{"formula": "freestanding (1̄01)-oriented monoclinic Hf₀.₅Zr₀.₅O₂ (P21/c) thin film with a thickness of 8 cation layers", "case": "layered Hf/Zr ordering, 5 adsorbed H₂O per face, 35 Å² surface cell", "xc": "one-shot HSE06 on r2SCAN+rVV10 orbitals and geometries", "remark": "this method missed its lab check; some molecules are loosely bound and turn easily; sensitive to the arrangement of H; the k-mesh can miss a band edge", "ionisation energy (from the bulk band edge, mean of both faces) [eV]": 7.01}
{"formula": "isolated slab with 8 metal-atom layers built from bulk P42/nmc ZrO₂ in the (112) orientation", "case": "bare slab, Miller indices for a 3.6 × 3.6 × 5.2 Å cell", "xc": "r2SCAN+rVV10", "remark": "the same calculation in HSE06 missed its lab check; it may have no barrier to the lower form; only metastable; the k-mesh can miss a band edge", "ionisation energy (from the bulk band edge, mean of both faces) [eV]": 6.25}
{"formula": "a free-standing (100) film of 6 cation layers cut from polar orthorhombic (Pca21) HfO2", "case": "polar axis c, with 2 NH3 taken up on each face per 25 Å² cell", "xc": "r2SCAN+rVV10", "remark": "not checked against measurements; it may have no barrier to the lower form; sensitive to the arrangement of H; only metastable; the k-mesh can miss a band edge", "ionisation energy (mean of both faces) [eV]": 4.24, "electron affinity (mean of both faces) [eV]": 0.61, "computed band gap (counting any surface states) [eV]": 3.63}